CsScHf3Zr8N16 in No. 160; DFT (r2SCAN); net magnetization 0.00 μB/atom
scrutinyite-type SnO2; DFT (r2SCAN); net magnetization 0.00 μB/atom
MnFe4CoRh2 in No. 129; DFT (r2SCAN) (remark: the magnetic order is undecided); net magnetization 2.35 μB/atom
Ir5BeZn2GaAl in No. 99; DFT (r2SCAN); net magnetization 0.00 μB/atom
BiScHf2O8 in No. 44; DFT (r2SCAN); net magnetization 0.00 μB/atom
Ca2Bi2O7 in No. 152; DFT (r2SCAN); net magnetization 0.00 μB/atom
Ta3NiB5 in P-62m; DFT (r2SCAN); net magnetization 0.00 μB/atom
HfTi2W in F-43m; DFT (r2SCAN); net magnetization 0.39 μB/atom
Mn4Co5Al in P4/mmm; DFT (r2SCAN); net magnetization 0.00 μB/atom
TiTa2V2C3 in No. 166; DFT (r2SCAN); net magnetization 0.00 μB/atom
NaTa6C6F2 in No. 115; DFT (r2SCAN); net magnetization 0.00 μB/atom
TiNi9Ge2 in No. 65; DFT (r2SCAN); net magnetization 0.00 μB/atom